crystal  case  method  remark  result
La0.7Lu0.3O1.5/4H-SiC interface  -  r²SCAN with hybrid band edges  a learned potential made the glass; this method failed a lab check: barrier for electrons  conduction-band offset ΔEc (La0.7Lu0.3O1.5 minus 4H-SiC) 0.338 eV
ErPt3 on AlGaN2(000-1)  -  r²SCAN with HSE06 band edges  this method failed its lab check; 4f levels left out  n-type barrier height 2.93 eV; p-type barrier height 1.26 eV
Cr/c-BN(001) interface  -  r²SCAN with HSE06 band edges  this method failed its lab check  n-type barrier height 3.23 eV; p-type barrier height 2.55 eV
B_Si at the NiSi2(110)/Si(110) interface  areal density 1.59 × 10¹⁴ cm⁻²  r²SCAN  a nearly equal site gives another shift; an idealized interface; this method failed its lab check  electron SBH 0.70 eV; p-type Schottky barrier height 0.08 eV
Sc0.5Ta0.5O1.71N0.19/4H-SiC interface  -  r²SCAN with hybrid band edges  a learned potential made the glass; this method failed a lab check: barrier for electrons  conduction-band offset ΔEc (Sc0.5Ta0.5O1.71N0.19 minus 4H-SiC) 0.262 eV
P63/mmc Zr(10-11) on I41/amd YPO4(110)  -  r²SCAN+rVV10 with HSE06 band edges  this method failed a lab check: a barrier's change between two metals on one substrate  n-type barrier height 2.29 eV; p-type barrier height 5.58 eV
LaIr5 on AlGaN2(0001)  -  r²SCAN with HSE06 band edges  this method failed its lab check  n-type barrier height 2.12 eV; p-type barrier height 2.06 eV
La0.7Al0.3O1.5/SiGe3 interface  -  r²SCAN with hybrid band edges  a learned potential made the glass; this method failed its lab check  conduction-band offset ΔEc (La0.7Al0.3O1.5 minus SiGe3) 2.613 eV; valence-band offset ΔEv (barrier for holes from SiGe3 into La0.7Al0.3O1.5) 2.075 eV
ErSi/Ga2AsP(001) interface  -  r²SCAN with HSE06 band edges  this method failed a lab check: a barrier's change between two contacts on one III–V crystal; this method failed a lab check: a barrier's change between two nitrides or other such compounds on Si or Ge; 4f levels left out  n-type barrier height 0.65 eV; p-type barrier height 1.16 eV
NbRh3/Si(001) interface  -  r²SCAN with HSE06 band edges  this method failed its lab check  n-type barrier height 0.64 eV; p-type barrier height 0.47 eV
V3Pt/3C-SiC(001) interface  -  r²SCAN with HSE06 band edges  this method failed its lab check  n-type barrier height 0.43 eV; p-type barrier height 1.79 eV
bcc V(110)/monoclinic MgGeO3(11-1) Schottky contact  -  r²SCAN+rVV10 with HSE06 band edges  this method failed a lab check: a barrier's change between two metals on one substrate  n-type barrier height 0.24 eV; p-type barrier height 4.34 eV
tetragonal YB4(100)/cubic CuBr(111)A Schottky contact  -  r²SCAN+rVV10 with HSE06 band edges  this method failed a lab check: a barrier's change between two metals on one substrate  n-type barrier height 0.86 eV; p-type barrier height 1.33 eV
Nb3Ga2/AlGaAs2(001) interface  -  r²SCAN with HSE06 band edges  this method failed its lab check  n-type barrier height 0.93 eV; p-type barrier height 0.80 eV
Sb/CdS(000-1) interface  -  r²SCAN with HSE06 band edges  this method failed a lab check: a barrier's change between two contacts on one III–V crystal; this method failed a lab check: a barrier's change between two nitrides or other such compounds on Si or Ge  n-type barrier height 1.34 eV; p-type barrier height 0.82 eV
W(110) coating on Nb2O5(100)  -  r²SCAN+rVV10 with HSE06 band edges  -  n-type barrier height 0.91 eV